Calculated properties

Sc₂FeAlSi (space group C2/m); r²SCAN; largest atomic moment: 2.43 μB; lead of parallel spins over the best other order: -9 meV per magnetic atom
LiMn₂AsO₆ (space group R3); r²SCAN+U; largest atomic moment: 4.13 μB; magnetisation: 0.23 T; lead of parallel spins over the best other order: -26 meV per magnetic atom
La3Ni2TaO9 (space group P-3m1); r²SCAN+U; largest atomic moment: 1.64 μB; magnetisation: 0.00 T; lead of parallel spins over the best other order: -103 meV per magnetic atom
Co4O3(PO4)2 (space group P-1); r²SCAN+U; largest atomic moment: 2.76 μB; magnetisation: 0.00 T; lead of parallel spins over the best other order: -244 meV per magnetic atom
K4CuO4 (space group I4/m); r²SCAN; largest atomic moment: 0.23 μB; magnetisation: 0.07 T; lead of parallel spins over the best other order: -0.1 meV per magnetic atom
CuBe₃S₄ (space group I4̄2m); r²SCAN+rVV10; largest atomic moment: 0.28 μB; magnetisation: 0.00 T; size of the spin polarisation at Fermi level: 0.0 %; lead of parallel spins over the best other order: -8 meV per magnetic atom
KNiSnO₄ (space group C2); r²SCAN; largest atomic moment: 1.61 μB; magnetisation: 0.00 T; lead of parallel spins over the best other order: -3 meV per magnetic atom
Fe₆AlSi (space group P4/mmm); r²SCAN; largest atomic moment: 2.64 μB; magnetisation: 1.44 T [measured: Fe3Al0.5Si0.5 (alloy, Fm-3m): saturation moment per atom 1.18 μB (spontaneous magnetisation at 300 K, vibrating sample magnetometer)]
NiMn₂Se₃ (space group P6₃/mcm); r²SCAN; largest atomic moment: 4.32 μB; magnetisation: 0.00 T; lead of parallel spins over the best other order: -6 meV per magnetic atom
FeCo₂Ni₂Al₃ (space group Fmmm); r²SCAN; largest atomic moment: 3.07 μB; magnetisation: 0.76 T; size of the spin polarisation at Fermi level: 15 %; lead of parallel spins over the best other order: 91.7 meV per magnetic atom
Ba₂CaCuCr₂F₁₄ (space group C2/c); r²SCAN+U (remark: the magnetic order is undecided); largest atomic moment: 2.38 μB; magnetisation: 0.22 T; lead of parallel spins over the best other order: -8 meV per magnetic atom
YThMn₄ (space group F4̄3m); r²SCAN; largest atomic moment: 3.77 μB; magnetisation: 0.00 T; size of the spin polarisation at Fermi level: 0.0 %; lead of parallel spins over the best other order: -184 meV per magnetic atom